Calculated properties

crystal & symmetry & method & ΔH_f [eV/atom] \\
\hline
TiGe₂F₈ & #14 & r²SCAN+rVV10 & -2.87 \\
Ac2MgSiN4 & P3121 & r²SCAN+rVV10 & -1.47 \\
tetragonal spinel magnesium manganite & - & DFT (r2SCAN) & -2.36 \\
LiSbTe₂ & #166 & r²SCAN+rVV10 & -0.50 \\
AgBi12In19O48 & P1 & r²SCANh & -1.45 \\
ordered MgTe₀.₂Se₀.₆S₀.₂ & #1 & DFT (r2SCAN) & -1.41 \\
Co₂MoHfSi₂ & #31 & r²SCAN+rVV10 & -0.64 \\
Na3Bi2O6 & P2 & DFT (r2SCAN) & -1.37 \\